Compound; Symmetry; Method; Result
cubic Os2HfSn; Fm-3m; DFT (PBE); "density-of-states mass of the holes 0.355 mₑ; holes' distance to the next band at their edge 0.00 eV"
In6Te2Se7; P31m; DFT (PBE); "density-of-states mass of the holes 7.57 mₑ; holes' distance to the next band at their edge 0.00 eV; holes' least distance to the next band, among the states near their edge 0.00 eV; mean hole mass within the layers 1.14 mₑ"
CrSeCl; Pmmn; DFT (r2SCAN); "density-of-states mass of the holes 0.87 mₑ; holes' distance to the next band at their edge 0.30 eV; holes' least distance to the next band, among the states near their edge 0.25 eV"
Sr3Sc2O5I2; Cmcm; DFT (r2SCAN); "density-of-states mass of the holes 5.44 mₑ; holes' distance to the next band at their edge 0.00 eV; holes' least distance to the next band, among the states near their edge 0.00 eV; distance from the holes' edge to the other spin's 0.00 eV; ratio of the heavier carrier's mean mass to the lighter one's 1.39; mean mass of the heavier carrier 1.23 mₑ"
tetragonal KSn2Br5; I4/mcm; DFT (r2SCAN); "density-of-states mass of the holes 4.50 mₑ; holes' distance to the next band at their edge 0.26 eV; holes' least distance to the next band, among the states near their edge 0.01 eV; ratio of the heavier carrier's mean mass to the lighter one's 4.59; mean mass of the heavier carrier 2.07 mₑ"
trigonal ordered BSe0.25S0.75; P3m1; DFT (r2SCAN); "density-of-states mass of the holes 1.24 mₑ; holes' distance to the next band at their edge 0.46 eV; holes' least distance to the next band, among the states near their edge 0.40 eV; limited density-of-states mass of the electrons 1.15 mₑ"
hexagonal ordered WSe1.5S0.5; P-6m2; DFT (r2SCAN); "density-of-states mass of the holes 1.33 mₑ; holes' distance to the next band at their edge 0.63 eV; holes' least distance to the next band, among the states near their edge 0.63 eV; mean hole mass within the layers 0.51 mₑ"
orthorhombic CuHgSI; Pna2_1; DFT (r2SCAN); "density-of-states mass of the holes 1.863 mₑ; holes' distance to the next band at their edge 0.07 eV"